In experiments on SiO2 (quartz, P3121), the band gap is 9.0 eV (approximate). We ran DD-r2SCANH on α-cristobalite silicon(IV) oxide and found that its theoretical band-gap energy is 10.5 eV.
We ran G₀W₀@r2SCAN (with r2SCAN's spin-orbit coupling added) on Cs2Te2 [Cmce] and found that its theoretical smallest direct gap from G0W0 with spin-orbit coupling is 2.88 eV and its theoretical difference between the direct and fundamental band gaps (G0W0+SOC) is 0.03 eV.
When La₃MnW₅ReO₂₄ [P1] is calculated with DFT-r2SCAN (remark: the magnetic order is undecided), the largest site-resolved magnetic moment is 4.24 Bohr magnetons, the magnetic polarization J is 0.12 T and the energy by which FM order is favored over the best competing order is -1 meV per magnetic atom.
When CuAl₂O₃(OH) [Cm] is calculated with r2SCAN+D4, the shear modulus μ is 73 GPa and the modulus of elasticity in tension is 183 GPa.
We ran DFT-r2SCAN on CoNi₂OsIr₄Pt₂ [P4/mmm] and found that its E_form is 0.0 eV atom⁻¹.
When LiScNiGe [F4̄3m] is calculated with r2SCAN+rVV10, the volume is 13 Å³ per atom.
When the (121) face of Mg₅InAl₉Te₂₀ [I4̄] is calculated with r2SCAN+rVV10 (remark: may be polar), the γ_surf is 0.6 J m⁻².
We ran HSE06+D3 on high-temperature germanium(IV) selenide and found that its total magnetic moment per atom is 0.0 μ_B/atom.